{"formula": "rock-salt CoO", "sg": "Fm-3m", "case": "-1.6% biaxial strain in the (110) plane", "xc": "LAK", "remark": "not the ground state", "magnetization M [μB/atom]": 1.50}
{"formula": "orthorhombic CoMnSi", "sg": "Pnma, No. 62", "case": "+3% biaxial strain in the (001) plane, other dimensions held", "xc": "r²SCAN", "magnetization M [μB/atom]": 1.33}
{"formula": "CoGeMn", "sg": "P-62m, No. 189", "expt.": "CoGeMn (TiNiSi type, Pnma): saturation moment per atom = 1.38 μB", "xc": "LDA", "magnetization M [μB/atom]": 1.21}
{"formula": "Pb2YFe3O8", "sg": "P4/mmm", "case": "on the lattice of Ba2YFe3O8", "xc": "GGA-PBEsol", "magnetization M [μB/atom]": 0.79}
{"formula": "Cu2O4Y", "sg": "I4_1/a, No. 88", "xc": "GGA-PBEsol", "magnetization M [μB/atom]": 0.12}
{"formula": "CaCrO6SnSr", "sg": "F-43m, No. 216", "xc": "GAM", "magnetization M [μB/atom]": 0.20}
{"formula": "AgCo4Ru5", "sg": "P4/mmm, No. 123", "case": "+2% uniaxial strain along [100]", "xc": "r²SCAN", "remark": "doubtful", "magnetization M [μB/atom]": 0.95}
{"formula": "Co4PdCu", "sg": "P-6", "case": "-0.8% uniaxial strain along [11-20]", "xc": "TM", "magnetization M [μB/atom]": 1.23}
{"formula": "BaFeNiO5Y", "sg": "P4mm, No. 99", "xc": "HSE06", "remark": "doubtful", "magnetization M [μB/atom]": 0.33}
{"formula": "Cl6Cu2Mo", "sg": "R-3, No. 148", "case": "+1.5% biaxial strain in the (0001) plane, other dimensions held", "xc": "LDA", "magnetization M [μB/atom]": 0.22}
{"formula": "CoGaNi2", "sg": "P4/mmm, No. 123", "xc": "LDA", "magnetization M [μB/atom]": 0.42}
{"formula": "CoTi", "sg": "Pm-3m, No. 221", "case": "+2% biaxial strain in the (110) plane, other dimensions held", "xc": "BEEF-vdW", "magnetization M [μB/atom]": 0.46}
{"formula": "MnCo2Al2Ga2", "sg": "F222", "xc": "r²SCAN", "remark": "doubtful", "magnetization M [μB/atom]": 0.35}
{"formula": "FeLaO3", "sg": "P4mm, No. 99", "expt.": "FeLaO3 (orthorhombic perovskite, Pnma): saturation moment per atom = 0.0088 μB (single crystal, in a saturating field, weak ferromagnetic moment of canted antiferromagnet, bulk)", "xc": "PBEsol+SOC", "magnetization M [μB/atom]": 0.00}
{"formula": "Ba2FeO6Ta", "sg": "P4/mmm, No. 123", "case": "P4/mmm order with 67% unlike pairs", "xc": "r²SCAN", "remark": "not the ground state", "magnetization M [μB/atom]": 0.50}
{"formula": "KO2Tm", "sg": "R-3m, No. 166", "xc": "PBEsol+U+SOC", "magnetization M [μB/atom]": 0.45}